DFT results

HSE06 ΔSCF on r²SCAN+rVV10 geometries run on clean monoclinic HfO2(-111) slab, surface O atom (bonded to 3 Hf, and to Nb of the adsorbate; 0.4 Å below the adsorbate-free surface's top heavy atom) beside reacted NbCl5 (split into Cl4Nb (on Hf and O) and Cl (on Hf)), coverage 0.76 per nm² (remark: its lab check passed, but had no case like this; other products may be lower) finished: EB(O 1s) (adsorbate-free surface E_vac = 0, calibrated to one experimental line) = 535.95 eV, O 1s binding energy shift relative to the substrate peak = 0.46 eV
PBEsol ΔSCF on r²SCAN+rVV10 geometries run on α-cristobalite SiO2(101) with 2.4 OSiMe3 and 2.4 OH per nm², surface O atom (bonded to H and Si, and to In of the adsorbate; 3.4 Å below the adsorbate-free surface's top heavy atom) beside intact adsorbed InCl3, coverage 0.61 per nm² (remark: its lab check passed, but had no case like this; one of several forms of this termination) finished: EB(O 1s) (adsorbate-free surface E_vac = 0, calibrated to one experimental line) = 538.86 eV, O 1s binding energy shift relative to the substrate peak = 1.64 eV